Simulation summary

Within r²SCAN shifted to the HSE06 gap, Tb₃CuGeSe₇ (P6₃) (remark: 4f levels left out) is found to have a computed absorption edge offset above Eg of 0.31 eV, a direct absorption edge (α = 10 μm⁻¹) of 2.99 eV, a direct-transition absorption coefficient α(589 nm) of 0.0067 per μm and a photovoltaic efficiency limit of a 0.5 μm film from direct optical transitions of 12.9 %.
Mn₂AgAu₉ (P4/mmm) was studied in DFT (r2SCAN), where its density of electronic states at εF equals 0.35 per eV per atom.
Within r²SCAN shifted to the HSE06 gap + SOC, BiInSe2 (R3m) is found to have a computed absorption edge offset above Eg of 0.01 eV, a direct absorption edge (α = 10 μm⁻¹) of 0.96 eV, a direct-transition absorption coefficient α(589 nm) of 52 per μm and a photovoltaic efficiency limit of a 0.5 μm film from direct optical transitions of 4.2 %.
Within DFT (r2SCAN), NbPd₉Cu₂ (P4/mmm) is found to have an elastic constant C11 of 233 GPa, an elastic constant C12 of 164 GPa, an elastic constant C13 of 158 GPa, an elastic constant C33 of 228 GPa, an elastic constant C44 of 86.9 GPa and an elastic constant C66 of 88.4 GPa.
ZrRu3C (Pm-3m) was studied in DFT (r2SCAN), where its Bader volume averaged over Zr sites equals 12.5 Å³, its Bader volume averaged over Ru sites equals 15.9 Å³ and its Bader volume averaged over C sites equals 7.5 Å³.
Zr2Cr3Si4 (P21/c) was studied in DFT (r2SCAN), where its distance between the nearest chromium and silicon atoms equals 2.41 angstrom and its distance between the nearest zirconium and silicon atoms equals 2.67 angstrom.
Pd4Pt4Al (I4/mmm) was studied in DFT (r2SCAN), where its intraband plasma frequency equals 5.86 eV, its rms band velocity at the Fermi level equals 4.20 ×10⁵ m/s, its electrical resistivity times electron MFP equals 7.23 ×10⁻¹⁶ Ω m², its minimum plasma energy ħω_p equals 5.55 eV, its highest plasma frequency ωp in any direction equals 6.44 eV and its ρλ product along the best axis equals 6.29 ×10⁻¹⁶ Ω m².
Within DFT (r2SCAN), NaO₃ (Imm2) is found to have an elastic constant C44 of 15.1 GPa, an elastic constant C55 of 8.0 GPa and an elastic constant C66 of 10.8 GPa.
MgPd₆Ga (Cmmm) was studied in DFT (r2SCAN), where its CIELAB lightness L* equals 82, its CIELAB a* equals 0.00, its b* equals 5 and its C* value in CIELAB color space equals 5.
Y₂NiRhAl (Imm2) was studied in DFT (r2SCAN), where its number of electrons in occupied 4d states per Y atom equals 2.0, its normalized first moment of the occupied Y 4d projected density of states about EF equals -2.29 eV, its number of electrons in occupied 3d states per Ni atom equals 8.9, its normalized first moment of the occupied Ni 3d projected density of states about EF equals -1.95 eV, its number of electrons in occupied 4d states per Rh atom equals 8.4 and its normalized first moment of the occupied Rh 4d projected density of states about EF equals -2.66 eV.
Within DFT (r2SCAN), ordered W₀.₅Mo₀.₅Pt (Pmm2) is found to have a formation enthalpy of -0.30 eV/atom.
CeGaSn₂Cl₈ (P-1) was studied in r²SCAN+U, where its Bader volume averaged over Ce sites equals 20.6 Å³, its Bader volume averaged over Ga sites equals 25.2 Å³, its Bader volume averaged over Sn sites equals 25.1 Å³ and its Bader volume averaged over Cl sites equals 34.3 Å³.
MgZrF₆ (Fm-3m) was studied in DFT (r2SCAN), where its magnesium electric field gradient (Vzz) equals 0.00 ×10²¹ V/m², its zirconium electric field gradient (Vzz) equals 0.00 ×10²¹ V/m², its fluorine electric field gradient (Vzz) equals 5.47 ×10²¹ V/m² and its electric field gradient asymmetry η at the fluorine nucleus equals 0.00.
Ni₄IrPd (P4/mmm) was studied in DFT (r2SCAN), where its mean Bader charge on nickel atoms equals 0.14 e, its mean Bader charge on iridium atoms equals -0.32 e and its mean Bader charge on palladium atoms equals -0.24 e.
TbIr₂Ge₂ (P4/nmm) was studied in DFT (r2SCAN) (remark: metallic, and in good metals electrons carry most of the heat), where its B/G equals 3.33, its longitudinal sound velocity equals 4.38 km/s, its shear-wave speed cs equals 2.03 km/s, its average sound velocity equals 2.29 km/s, its ΘD equals 261 K and its minimal lattice thermal conductivity (k_min) equals 0.69 W/(m·K).
Within r²SCAN+rVV10, C₈H₆Br₂CuN₂ (C2/m) is found to have a mean Bader charge on copper atoms of 0.93 e, a mean Bader charge on carbon atoms of 0.26 e, a mean Bader charge on nitrogen atoms of -1.28 e, a mean Bader charge on hydrogen atoms of 0.11 e and a mean Bader charge on bromine atoms of -0.56 e.